DFT results

tetragonal NaAgC<sub>2</sub>(1 1 0) surface [No. 123], 13.1 Å film; r2SCAN meta-GGA; electron affinity: 3.8 eV
monoclinic PdNb<sub>2</sub>S<sub>6</sub> [No. 12], molybdenum replacing niobium, 1 in 6; r2SCAN+D3(BJ); lattice constant a: 11.83 Å; lattice constant b: 3.254 Å; lattice constant c: 9.889 Å; mean distance from the doped site to its 7 nearest neighbours: 2.457 Å; change in volume per atom: -0.993 %
orthorhombic Hf<sub>5</sub>Zn(0 1 0) surface [No. 65], 6.5 Å film; r2SCAN meta-GGA; mean distance to the nearest neighbour: 2.993 Å; distance between the film's outermost nuclei: 4.110 Å; shortest distance between two atoms: 2.990 Å
monoclinic W<sub>2</sub>S<sub>3</sub> [No. 11]; GGA-PBEsol; density of states within about 0.4 eV of the Fermi level: 0.366 states/eV per atom